crystal	symmetry	method	magnetic moment per atom [μB per atom]
silver gallium oxide	Pna2$_{1}$	r²SCAN+rVV10	0.0
lead selenide	I4$_{1}$/amd	r²SCAN+rVV10	0.0
CsAuTe	I4/mmm	HSEsol	0.0
Na$_{3}$Sn$_{3}$BiSb$_{2}$	P6$_{3}$mc	r2SCAN	0.0